| formula | space group | case | method | remark | result |
|---|---|---|---|---|---|
| AmOCl | P4/nmm | - | r²SCAN | - | ħω of the lowest plasmon 13.80 eV; hyperbolic spectral bandwidth Δ(ħω) 0.00 eV |
| Na₂Ni₂NpSe₄ | P1̄ | - | r²SCAN | - | formation energy relative to the convex hull 72 meV/atom |
| Y₂Ni₃AgSn₄ | P4̄m2 | - | r²SCAN | - | 44 component of the elastic stiffness tensor in Voigt notation 19.0 GPa |
| In₀.₄₃₇₅Al₀.₅₆₂₅As₀.₃₇₅P₀.₆₂₅/GaAs heterojunction, strained to GaAs (110) | - | - | HSE06 + spin-orbit coupling | - | CBO (GaAs − In₀.₄₃₇₅Al₀.₅₆₂₅As₀.₃₇₅P₀.₆₂₅) -0.145 eV |
| ordered CdGe₀.₅Si₀.₅As₂ | I4̄ | point defect Hᵢ | HSE | - | (+/-) charge transition level above the VBM 0.81 eV; (+/-) charge transition level below the CBM 0.20 eV |
| P3̄m1 Co₂AlSi₂ (112̄0) deposited on P4₁2₁2 SiO₂ (001) | - | - | r2SCAN+rVV10 | - | interface dipole (ID) -1.75 eV |
| SnSbO₄ | Cmmm | T/K = 300 | r²SCAN | - | median mean free path Λ of thermal energy carriers 14 nm; median phonon lifetime (heat-carrying modes) 4.4 ps |
| Ca₂Nb₂O₇ | Fd3̄m | point defect V_{O}, Wyckoff site 8a, x = 0.12, y = 0.12, z = 0.12 | r2SCAN with HSE06 band edges | further charges may be stable; The perfect crystal gains by a distortion that a defect or a carrier set off in another calculation, so it is probably unstable at 0 K, and these numbers are for the undistorted form | (2+/0) charge transition level above the VBM 2.56 eV; (2+/0) charge transition level below the CBM 0.36 eV |
| wülfingite (Zn(OH)₂) | - | - | r²SCAN | - | Zn root mean square displacement (1D RMSD) at 298 K 0.112 Å; O root mean square displacement (1D RMSD) at 298 K 0.117 Å; H root mean square displacement (1D RMSD) at 298 K 0.159 Å |
| ordered Zr₀.₂₅Ti₀.₇₅Fe | P4/mmm | - | r²SCAN | - | mean spins by Hirshfeld partitioning (Fe) 1.70 μB |
| alpha-Si₃N₄ | P31c | - | r²SCAN | - | NLO coefficient d_powder 0.49 pm/V; largest second-harmonic generation d coefficient for all-parallel polarisations 0.69 pm/V; Miller's rule coefficient Δ 0.017 pm/V |
| Ni4IrCu3 | P2/c | - | r²SCAN | - | iridium electric field gradient (Vzz) -0.52 ×10²¹ V/m²; iridium electric field gradient (EFG) asymmetry parameter 0.71; size of the Ir NMR quadrupolar coupling CQ 10.3 MHz; highest ν_NQR(Ir) 5.57 MHz |